First-principles data

Calculations on Ga-site Ag in wurtzite GaN (P6₃mc, #186) (charge 0, spin 1, about Cs symmetry, nucleus: Ga with 4 N at 1.94 to 1.95 Å, 1.94 Å from the atom with the most spin, mean of 2 alike, the higher in axial coupling's size of 2 such) with r²SCAN on HSE06 geometries yield a ⁶⁹Ga quadrupole coupling constant of 7.22 MHz and an atomic spin population (Voronoi partitioning) of -0.001 electrons.
Calculations on Ga-site Hg in beta-Ga₂O₃ (charge 0, spin 1/2, on the Ga site with 6 O at a mean 2.00 Å, about C1 symmetry, nucleus: Ga with 4 O at 1.83 to 1.85 Å, 3.32 Å from the atom with the most spin) with DD-PBE0 on HSE06 geometries yield a ⁶⁹Ga quadrupole coupling constant of 14.0 MHz and an atomic spin population (Voronoi partitioning) of 0.000 electrons.